compound & space group & system & theory & remark & isotropic hfcc a(³¹P) [MHz] & dipolar ³¹P hyperfine coupling T (A∥ = A$_{iso}$ + 2T) [MHz] \\
\hline
4H-silicon carbide & P6$_3$mc, hexagonal & pair made of an O dopant on a C site and a P dopant on a Si site, 4H polytype, charge +2, spin 1/2, on the hexagonal site of C and the quasi-cubic site of Si, about Cs symmetry, nucleus: P with 3 C at 1.78 to 1.79 Å, part of the defect and with the most spin & PBEsol on HSE06 geometries & the isotropic part lacks core polarization; in a test radical the isotropic part was over 25% off the all-electron value & 693 & 185 \\
zincblende gallium phosphide & F$\bar{4}$3m, cubic & gallium–phosphorus divacancy, charge +1, spin 1/2, about Cs symmetry, nucleus: P with 4 Ga at 2.36 to 2.38 Å, 3.86 Å from the atom with the most spin, mean of 2 alike & HSE06 & the isotropic part lacks core polarization & 33.6 & 17.8 \\
ZB indium phosphide & - & O dopant on a P site, charge 0, spin 1/2, about Td symmetry, nucleus: P with 4 In at 2.56 Å, 10.22 Å from the atom with the most spin, mean of 4 alike & PBEsol on HSE06 geometries & the isotropic part lacks core polarization; in a test radical the isotropic part was over 25% off the all-electron value & 5.09 & 0.07 \\
low quartz (silica) & - & pair made of a P dopant on a Si site and a vacancy on the O sublattice, charge 0, spin 1/2, about C1 symmetry, nucleus: P with 3 O at 1.60 to 1.64 Å, part of the defect, 2.62 Å from the atom with the most spin & DD-PBE0 on HSE06 geometries & the isotropic part lacks core polarization & 1739 & 91.6 \\
wurtzite gallium nitride & P6$_3$mc, hexagonal & pair made of a P dopant on a N site and a vacancy on the N sublattice, charge 0, spin 1/2, about Cs symmetry, nucleus: P with 4 Ga at 2.21 to 2.26 Å, part of the defect, 3.57 Å from the atom with the most spin & HSE06 & the isotropic part lacks core polarization & -21.1 & -1.55 \\
zincblende SiGe & - & pair made of a P dopant on a Ge site and a vacancy on the Si sublattice, an ordered alloy, charge -2, spin 1/2, about Cs symmetry, nucleus: P with 3 Si at 2.30 Å, part of the defect, 3.66 Å from the atom with the most spin & PBEsol on HSE06 geometries & the isotropic part lacks core polarization; in a test radical the isotropic part was over 25% off the all-electron value & -5.02 & -0.71 \\